Calculations on magnesium telluride in P4_2/mnm (at 4 GPa) with DFT (PBEsol) (remark: doubtful: the result may have an error that comes from the set-up or the analysis; without LO-TO splitting) yield a highest phonon wavenumber at q = 0 (without LO–TO splitting) of 218 1/cm. With DFT (PBEsol), we obtain for O6PbSrTi2 in Pmm2 (remark: without LO-TO splitting) a highest phonon wavenumber at q = 0 (without LO–TO splitting) of 718 1/cm. Calculations on CdS2Se2Zn3 in Amm2 with HSE06 hybrid DFT yield a calculated lowest direct band-gap energy E_dir of 2.206 eV and a hole effective mass (harmonic mean over directions) of 0.388 m0. With DFT-LDA, we obtain for Fe2TiZr in P4/mmm (remark: doubtful: it includes the strain energy of another functional's geometry) a ΔEf of -0.38 eV/atom. With LAK, we obtain for CaCuPtSr in F-43m a cell volume per atom of 24.7 Å^3/atom. Calculations on CuPt2Y in P4/mmm with HSE06 hybrid DFT yield a lowest optical phonon frequency at Γ (imaginary shown as negative) of 102.2 1/cm. Calculations on Nb4Rh4Sn3Sb in P-43m (-1% biaxial strain in the (111) plane) with r2SCAN meta-GGA yield a lowest optical phonon frequency at Γ (imaginary shown as negative) of 73.45 1/cm. With r2SCAN meta-GGA, we obtain for Br5CdClRbY in P1 (+1% uniaxial strain along [001]) a longest Y–X distance (X = first-shell neighbor) of 2.813 Å and an avg. transverse strain εT of -0.222 %. With GFN1-xTB (tight binding), we obtain for In4AsP3 in Cm (on the lattice of In4SbP3) (remark: without LO-TO splitting) a highest phonon wavenumber at q = 0 (without LO–TO splitting) of 310 1/cm. With AK13, we obtain for CuS4Sb in C2/c (remark: doubtful) a hole effective mass (harmonic mean over directions) of 2.606 m0. Calculations on InSc3O6 in R-3 with r2SCAN meta-GGA yield a ΔEf of -3.25 eV/atom. Calculations on BaGa2O4 in Fd-3m with DFT (PBEsol) yield a calculated band gap of 1.47 eV. Calculations on Nb5Cr in Cmmm with DFT-LDA (remark: doubtful: it includes the strain energy of another functional's geometry) yield a ΔEf of 0.09 eV/atom. With r2SCAN meta-GGA, we obtain for Rb2PdF6 in P-3m1 (on the lattice of K2PdF6) a mean NN distance of 2.111 Å and an average Rb-site bond length (12 nearest neighbors) of 2.868 Å. Calculations on B3 beryllium selenide (+2.4% biaxial strain in the (111) plane, other dimensions held) with SevenNet-l3i5 (machine-learned potential) yield a lowest optical phonon frequency at Γ (imaginary shown as negative) of 429.5 1/cm. Calculations on CoFe2 in I4/mmm (at 4 GPa) with OFR2 yield a density of states within about 0.2 eV of the Fermi energy of 0.480 states/eV per atom, an average band velocity magnitude at EF of 4.722 10⁵ m/s, a spin polarization near the Fermi level of -42.38 % and a maximum site-projected spin moment of 2.661 μ_B. With HSE06 hybrid DFT, we obtain for CaNi3Si6Sr2 in C2/m a calculated band gap of 0.00 eV. With DFT (PBEsol), we obtain for BaRhCoP2 in I-4m2 (on the lattice of BaRhCoAs2) a density of states within about 0.2 eV of the Fermi energy of 0.763 states/eV per atom, a spin polarization near the Fermi level of 22.63 % and a maximum site-projected spin moment of 0.490 μ_B. Calculations on CsRbS4Y2 in P-6m2 with PET-OMAD-S (machine-learned potential) yield a ΔEf of -1.92 eV/atom. Calculations on GaS3Sb in R3c with DFT-LDA yield a cell volume per atom of 21.0 Å^3/atom. Calculations on Ag2BeGeO4 in I-4 with rSCAN (remark: doubtful: it includes the strain energy of another functional's geometry) yield a ΔEf of -1.50 eV/atom. Calculations on C4CaY in Cmmm with PET-OMat-S (machine-learned potential) yield a G_VRH of 36.57 GPa, a Young's modulus E in the Hill approximation of 95.80 GPa, a ν_VRH of 0.310, a longitudinal wave velocity of the polycrystalline aggregate of 6.305 km s⁻¹, a vt (polycrystal) of 3.310 km s⁻¹ and a Debye temperature from elastic wave velocities of 450.1 K. Calculations on HfPt5Al in P4/mmm with HSE12s yield a density of states within about 0.2 eV of the Fermi energy of 0.213 states/eV per atom. Calculations on CaGa3La2 in P4/mmm with BEEF-vdW yield a ΔEf of -0.53 eV/atom.